First-principles data

Q: What does MVS give for Hf4Zr3Ti (Pmn21)?
A: The theoretical band gap is 0.00 eV.

Task: estimate the HSE result for BaSrGe3(100) surface (Cmcm) (thickness t = 9.7 Å).
Answer: theoretical band gap 0.00 eV

Q: What does GGA-PBEsol give for Mg4CdHg5S2Se8 (Pm) (remark: doubtful: the gap is so narrow that the bands may be crossed or inverted)?
A: The theoretical band gap is 0.07 eV.

Task: estimate the HSE result for a film with its surfaces parallel to the (001) planes of LaCuIn2 (about 11 Å thick, orientation given in the ordered crystal's axes, with aluminum in place of the outermost indium).
Answer: theoretical band gap 0.00 eV

Task: estimate the HSE result for SrPb2I6 (C2/m).
Answer: theoretical band gap 3.00 eV

Task: estimate the r²SCAN+D3(BJ) result for SrBeAsH(11-20) surface (P3m1) (thickness t = 7.9 Å).
Answer: theoretical band gap 1.60 eV

Q: What does DFT-LDA give for Ir3Co (I4/mmm)?
A: The theoretical band gap is 0.00 eV.

Task: estimate the r²SCAN result for Ag5Cu4(010) surface (Fmm2) (thickness t = 11.8 Å).
Answer: theoretical band gap 0.00 eV

Q: What does GGA-PBEsol give for the (101) facet of Mn2B (dimanganese boride) (I4/mcm) (thickness t = 7.9 Å) (remark: doubtful)?
A: The theoretical band gap is 0.00 eV.
When bulk Mn2B (phase not stated) is measured, the band gap is 0 eV (a metal, no gap).

Q: What does GGA-PBEsol give for the (010) surface of TiMo8 (C2/m) (6.6 Å film)?
A: The theoretical band gap is 0.00 eV.

Q: What does r²SCAN+SOC give for the (110) facet of PtGe2 (platinum digermanide) (Pnnm) (thickness t = 4.2 Å)?
A: The theoretical band gap is 0.00 eV.
When bulk PtGe2 (Pnnm) is measured, the band gap is 0 eV (metallic, no gap).

Task: estimate the HSE06+D3 result for a freestanding sheet of In3SeF7 (P3m1) (2 monolayers).
Answer: theoretical band gap 3.93 eV

Task: estimate the r²SCAN result for Nb3Ge2(100) surface (P4/mbm) (thickness t = 10.2 Å).
Answer: theoretical band gap 0.00 eV

Q: What does HSEsol give for Hf4ZrC5(110) surface (I4/m) (thickness t = 20.7 Å)?
A: The theoretical band gap is 0.00 eV.

Task: estimate the HSE result for Y2Mg3Ge2 (P-1).
Answer: theoretical band gap 0.00 eV

Q: What does HSE give for a freestanding sheet of CdGeBr4 (C2/m) (1L)?
A: The theoretical band gap is 3.66 eV.